Computed values

When a niobium substitutional on hafnium in baddeleyite-type HfO$_{2}$ (charge +1) is calculated with r2SCAN, the off-center displacement of Nb is 0.04 Å.